First-principles data

the RPA on the spins' coupling (on r2SCAN+U's orbitals) gives FeNiCs2O4 in C2, No. 5 a RPA ferromagnetic stabilization energy of -353 meV per magnetic atom. the RPA on the spins' coupling (on r2SCAN+U's orbitals) gives MnSe in P4/nmm, No. 129 a RPA ferromagnetic stabilization energy of -298 meV per magnetic atom. the RPA on the spins' coupling (on r2SCAN+U's orbitals) gives Fe6O8(OH)2·H2O in C2, No. 5 a RPA ferromagnetic stabilization energy of -224 meV per magnetic atom.